- wurtzite GaN (space group P63mc), Fe on Ga's site next to interstitial H, charge +1, spin 5/2, about C3v symmetry, nucleus: Ga with 4 N at 1.90 to 2.01 Å and 1 Fe at 2.65 Å, 2.65 Å from the atom with the most spin, mean of 3 alike: r2SCAN on HSE06 geometries (remark: the sign means little, as η is near 1) ⁶⁹Ga quadrupole coupling constant -24.1 MHz